Computed values

| Compound | Case | Functional | Remark | Vibrational frequency of P in the fixed host (lower of two modes across the path) [cm⁻¹] | Vibrational frequency of P in the fixed host (higher of two modes across the path) [cm⁻¹] |
|---|---|---|---|---|---|
| transition state for P diffusion into Si-terminated NbSi₂(10-12) | 1.0 P/nm², most stable subsurface site at depth ≤ 2.15 Å ↔ most stable site at depth 2.15–4.3 Å | rev-vdW-DF2 | the saddle leads to a state with a displaced host atom | 325 | 399 |
| the transition state for diffusion of P into the Si/Ti-terminated Ti5Si3(0001) surface | 2.1 P atoms/nm², between its most stable site on the surface and that up to 2.15 Å deep | rev-vdW-DF2 | - | 313 | 499 |